DFT results

tetragonal Pd3CuGa2 (P4/mmm, tetragonal); HSE06 (remark: doubtful: it includes the strain energy of another functional's geometry); energy of formation -0.65 eV/atom
orthorhombic La3Pd3Ge (Imm2, orthorhombic); r²SCAN; energy of formation -0.89 eV/atom